First-principles data

We ran r2SCAN+U on Ti2Si2O7 [C2/m] and found that its titanium electric field gradient (Vzz) is 6.64 ×10²¹ V/m², its asymmetry parameter η of the Ti EFG tensor is 0.55, its abs(CQ) for Ti is 39.7 MHz, its highest Ti NQR frequency is 8.23 MHz, its silicon electric field gradient (Vzz) is 1.96 ×10²¹ V/m² and its asymmetry parameter η of the Si EFG tensor is 0.63.

When Ca₃Fe₂Si₃O₁₂ garnet is calculated with r2SCAN+U, the calcium electric field gradient (Vzz) is -3.37 ×10²¹ V/m², the asymmetry parameter η of the Ca EFG tensor is 0.30, the abs(CQ) for Ca is 3.33 MHz, the highest Ca NQR frequency is 0.707 MHz, the iron electric field gradient (Vzz) is 2.97 ×10²¹ V/m² and the asymmetry parameter η of the Fe EFG tensor is 0.00.

We ran r2SCAN on ordered TiGe₀.₁₂₅Si₀.₈₇₅ [No. 2] and found that its germanium electric field gradient (Vzz) is -3.92 ×10²¹ V/m², its asymmetry parameter η of the Ge EFG tensor is 0.62, its abs(CQ) for Ge is 18.6 MHz and its highest Ge NQR frequency is 3.00 MHz.

When Li₃VSe₂S₂ [No. 35] is calculated with r2SCAN+rVV10, the vanadium electric field gradient (Vzz) is 0.55 ×10²¹ V/m², the asymmetry parameter η of the V EFG tensor is 0.89, the abs(CQ) for V is 0.692 MHz, the highest V NQR frequency is 0.136 MHz, the selenium electric field gradient (Vzz) is 4.05 ×10²¹ V/m² and the asymmetry parameter η of the Se EFG tensor is 0.04.

When ZnBeSe₂ [No. 33] is calculated with r2SCAN, the zinc electric field gradient (Vzz) is 0.43 ×10²¹ V/m², the asymmetry parameter η of the Zn EFG tensor is 0.74, the abs(CQ) for Zn is 1.26 MHz, the highest Zn NQR frequency is 0.349 MHz, the beryllium electric field gradient (Vzz) is 0.024 ×10²¹ V/m² and the asymmetry parameter η of the Be EFG tensor is 0.26.

When MgGaAl₄ [No. 65] is calculated with r2SCAN, the magnesium electric field gradient (Vzz) is -0.35 ×10²¹ V/m², the asymmetry parameter η of the Mg EFG tensor is 0.23, the abs(CQ) for Mg is 1.66 MHz, the highest Mg NQR frequency is 0.493 MHz, the gallium electric field gradient (Vzz) is 2.59 ×10²¹ V/m² and the asymmetry parameter η of the Ga EFG tensor is 0.16.

We ran r2SCAN on RbAg3Se2 [C2/m] and found that its rubidium electric field gradient (Vzz) is -2.00 ×10²¹ V/m², its asymmetry parameter η of the Rb EFG tensor is 0.34, its abs(CQ) for Rb is 6.45 MHz and its highest Rb NQR frequency is 3.29 MHz.

We ran r2SCAN on τ-boride Ni₂₀AlB₁₄ and found that its aluminum electric field gradient (Vzz) is 0.00 ×10²¹ V/m².